Calculated properties

1. MgHgTe2 (space group I-42d): r2SCAN wavenumber of the lowest-lying optical phonon at the Brillouin zone centre (negative if imaginary) 25.38 cm-1
2. RuRhInSn (space group F-43m): r2SCAN wavenumber of the lowest-lying optical phonon at the Brillouin zone centre (negative if imaginary) 147.6 cm-1
3. Rb3BAs2 (space group C2/c), at 3 GPa: PBEsol wavenumber of the lowest-lying optical phonon at the Brillouin zone centre (negative if imaginary) 45.16 cm-1
4. CuIn (space group P63/mmc, hexagonal): HSE06 wavenumber of the lowest-lying optical phonon at the Brillouin zone centre (negative if imaginary) 91.85 cm-1
5. WZ AlAs, uniaxial [0001] strain of -2.4%: r2SCAN wavenumber of the lowest-lying optical phonon at the Brillouin zone centre (negative if imaginary) 73.00 cm-1, average lattice thermal conductivity at 300 K 88.64 W m⁻¹ K⁻¹, lattice thermal conductivity perpendicular to the c axis at 300 K 89.28 W m⁻¹ K⁻¹, lattice thermal conductivity κL along c at 300 K 87.34 W m⁻¹ K⁻¹, directionally averaged lattice thermal conductivity at 300 K without isotope scattering 88.64 W m⁻¹ K⁻¹; vs experiment: unstrained AlAs (F-43m): thermal conductivity = 90 W/(m K) (300 K, lattice part), thermal conductivity = 0.91 W/(cm K), or 91 W/(m K); unstrained AlAs (sphalerite, F-43m): thermal conductivity = 84 W/(m K) (300 K)
6. Ba4SiGeO8 (space group Pmn21, orthorhombic): rigid-ion Morse (force field) wavenumber of the lowest-lying optical phonon at the Brillouin zone centre (negative if imaginary) -68.70 cm-1
7. AlInZr2 (space group P4/mmm, tetragonal), (100) biaxial strain, ε = +1%: r2SCAN wavenumber of the lowest-lying optical phonon at the Brillouin zone centre (negative if imaginary) 98.06 cm-1
8. NiNbAs (space group P-62m, hexagonal): MACE-MPA-0 (machine-learned potential) wavenumber of the lowest-lying optical phonon at the Brillouin zone centre (negative if imaginary) 84.42 cm-1
9. Al2In2As3Sb (space group Cm, monoclinic): SevenNet-l3i5 (machine-learned potential) wavenumber of the lowest-lying optical phonon at the Brillouin zone centre (negative if imaginary) 47.31 cm-1
10. SnZrO4 (space group Cmmm, orthorhombic), at a pressure of 2 GPa: rigid-ion Morse (force field) wavenumber of the lowest-lying optical phonon at the Brillouin zone centre (negative if imaginary) 150.8 cm-1
11. L12 GaFe3: HISS wavenumber of the lowest-lying optical phonon at the Brillouin zone centre (negative if imaginary) 196.4 cm-1
12. In2ScGaN4 (space group Cm, monoclinic), (100) biaxial strain, ε∥ = +2%, ε⊥ = 0: r2SCAN wavenumber of the lowest-lying optical phonon at the Brillouin zone centre (negative if imaginary) -28.10 cm-1